Computed values

We ran r2SCAN + harmonic transition-state theory on an O vacancy near the interface of amorphous HfO2 on amorphous Al2O3 (0.9 Å into the amorphous Al2O3 from interface 1, total charge +2, reaction: H in the O vacancy + H on a nearby anion → the vacancy + H2) (remark: one path at one site in one model; only H's modes are counted, with one too many at the saddle; no tunnelling; not checked against measurements) and found that its reverse H/D kinetic isotope effect at 125 °C is 0.9 and its reverse H/D kinetic isotope effect at 400 °C is 1.1.

When a near-interface Si dangling bond with two Si and one Ge back-bonds in the HfO2/SiO2/Si-strained Si0.75Ge0.25(001) stack (0.4 Å into the Si0.75Ge0.25 from interface 1, the upper (001) face of Si0.75Ge0.25 against SiO2, total charge +1, reaction: Si-H + H on an anion → bare Si + H2) is calculated with r2SCAN + harmonic transition-state theory (remark: one path at one site in one model; only H's modes are counted; no tunnelling; the same calculation in HSE06 missed its lab check), the reverse H/D kinetic isotope effect at 125 °C is 2.3 and the reverse H/D kinetic isotope effect at 400 °C is 2.2.

When oxygen vacancy (V_O) close to the interface between amorphous SiO2 and amorphous InGaZnO4 (model 2) (2.3 Å into the amorphous InGaZnO4 from interface 1, total charge +1, reaction: H in the O vacancy → the vacancy + H on a nearby anion) is calculated with r2SCAN + harmonic transition-state theory (remark: one path at one site in one model; may include a change elsewhere in the stack; the products have a lower arrangement; the end differs between HSE06 and r2SCAN; only H's modes are counted; no tunnelling; not checked against measurements), the reverse H/D kinetic isotope effect at 125 °C is 5.4 and the reverse H/D kinetic isotope effect at 400 °C is 2.8.